(0001) surface of β-Si3N4 with NH2 and NH coverages of 6.0 and 6.0 nm⁻², N atom (in F4H3MoN2; bonded to H, N and Mo) of the adsorbed product of the step N-MoF5* + N2H4 → N-MoF4(NHNH2)* + HF (earlier: MoF6 binds at N-H and loses F as HF), θ = 0.67 nm⁻² | PBEsol ΔSCF on r²SCAN+rVV10 geometries (remark: not checked against measurements; the product may have lower forms; less sure, as electrons probably drifted into a level that the hole pulls down) | core-level N 1s binding-energy shift (relative to N bonded to 2 H and N in gaseous N2H4) -2.89 eV
amorphous SiO2 with 4.1 OH per nm², N atom (in a molecule with no bond to the surface; bonded to 2 H and N; accepting 2 H bonds from O; one of 2 alike) of intact adsorbed N2H4, coverage 0.69 per nm² | r²SCAN ΔSCF on r²SCAN+rVV10 geometries (remark: not checked against measurements; one small patch, and a learned potential made the glass; the surface is metastable, as it has a lower form) | core-level N 1s binding-energy shift (relative to N bonded to 2 H and N in gaseous N2H4) 1.07 eV | initial-state part of the N 1s shift (relative to N bonded to 2 H and N in gaseous N2H4) 2.04 eV | final-state (screening) part of the N 1s shift (relative to N bonded to 2 H and N in gaseous N2H4) -0.97 eV